We ran r2SCAN on cubic Hf3SnO8 (P-43m) and found that its VRH Poisson's ratio is 0.409, its longitudinal wave speed cL in a polycrystal is 5.589 km/s, its vt (polycrystal) is 2.198 km/s and its Debye temperature derived from elastic moduli is 334.1 K.